Calculations on CrNi3Zn2 in P4/mmm, no. 123 (on the lattice of MoNi3Zn2) with DFT-HSE06 yield a computed bandgap energy of 0.00 eV.
With MACE-MPA-0 (machine-learned potential), we obtain for Pb2GeSe2Te in P3m1, no. 156 (on the lattice of Pb2SnSe2Te) (remark: without LO-TO splitting) an ω_max(Γ) of 169 cm^-1.
With DFT-r2SCAN, we obtain for Be2CuAlTe4 in I-42m, no. 121 (at 1.5 GPa) a static k value of 9.1.
Calculations on CrB-type TaB (+4.5% shear strain between [100] and [010]) with DFT-r2SCAN yield a lowest zone-centre optic mode frequency (negative when imaginary) of 166.3 cm^-1.
Calculations on BaAuZn2 in R3m (on the lattice of BaCuZn2) with DFT-r2SCAN yield an average nearest-neighbor distance of 2.748 Å and an average Au-site bond length (6 nearest neighbors) of 2.637 Å.
With SOGGA11-X, we obtain for Mg2CdTe3 in Cmc21 an average volume per atom of 34.7 A^3/atom.
With PET-OMAD-S (machine-learned potential), we obtain for W2Nb in Cmcm, no. 63 (remark: without LO-TO splitting) an ω_max(Γ) of 246 cm^-1.
With r2SCAN+SOC, we obtain for SrPdP in P63/mmc, no. 194 a N(E) within ~0.2 eV of E_F of 0.524 states/eV per atom.